At the LAK on r2SCAN geometries level, an In atom (bonded to 5 O; 3.63 Å from the defect) at interstitial H (charge +1; as a hydroxyl; nearest metals Zn at 2.5 Å, In at 2.6 Å, In at 2.6 Å, In at 2.7 Å and Ga at 2.9 Å) in amorphous InGaZnO4 of low density (5.53 g/cm³) (remark: such values missed their lab check, which had only other elements; a learned potential made the glass) shows a C_Q(¹¹⁵In) of -116 MHz.